Calculated properties

Within r²SCAN, Rh-for-Al substitution at the Σ5 (310)[001] symmetric tilt grain boundary in RhAl of CsCl type (most stable site, 1 antisite per 0.84 nm²) is found to have a shortest Rh-Al bond length at the antisite atom of 2.30 Å, a shortest Rh-Rh bond length at the antisite atom of 2.66 Å, a Bader atomic charge, Rh antisite atom of -0.93 e and an atomic volume of the Rh antisite from Voronoi tessellation of 15.0 Å3.